First-principles data

WNbC (space group P-3m1) by r²SCAN+SOC -> formation energy per atom -0.33 eV atom⁻¹
KAlSbH (space group R3m, No. 160) by WC -> second-order elastic constant C$_{13}$ 9.13 GPa, second-order elastic constant C$_{33}$ 42.74 GPa, second-order elastic constant C$_{44}$ 10.40 GPa, Hill-averaged Poisson ratio 0.255, v$_L$ (polycrystal) 3.999 km/s, v$_t$ (polycrystal) 2.293 km/s